At the r2SCAN level, a Hf substitutional on vanadium (Hf_V) (next to 4 Ti and 4 V) in Ti-V-Ir compound TiV₂Ir (F4̄3m) (1 out of 16) shows a ΔE_sub of 0.96 eV.

At the PBEsol level, an Ag substitutional on Rh (AgRh) (next to 8 Cu and 4 Rh) in Rh-Cu compound Rh₃Cu₄ (I4/mmm) (Ag doping level: 6.67%) shows a DOS near EF (about ±0.4 eV) of 0.915 states/eV per atom.

At the HISS level, a neutral P monovacancy (VP) (site 1 of 4) in In₅Ga₃P₄As₄ (R3m) (48-atom host supercell) (remark: doubtful) shows a net spin magnetic moment per cell of 1 μB.

At the vdW-DF3-opt2 level, the La-Sc-Rh compound LaSc₂Rh₉ (C2/m) (remark: doubtful: it includes the strain energy of another functional's geometry) shows an E_form of -0.51 eV per atom.

At the PBEsol level, the (010) surface of Ag-Cu-Al compound Ag₂CuAl₄ (Imm2) (5.8 Å slab) (remark: doubtful: the cell's symmetry or starting geometry may have kept it from a lower structure) shows an electron work function of 4.45 eV.

At the PET-OMat-S (machine-learned potential) level, neutral antisite Se on the Pt sublattice (SePt) in a sheet of manganese platinum selenide (MnPt₂Se₆) (27 atoms per supercell, pure elements as reference) shows an E_f of 1.61 eV.

At the r2SCAN level, magnesium zirconium oxide (Mg₂Zr₃O₈) (C2/m) shows a unit-cell edge length a of 9.978 Å, a cell length b of 6.271 Å and a lattice parameter c of 5.467 Å.

At the PBEsol level, a neutral Br monovacancy (VBr) (site 2 of 4) in a sheet of triniobium octabromide (33-atom host supercell) shows an electron work function of 4.34 eV.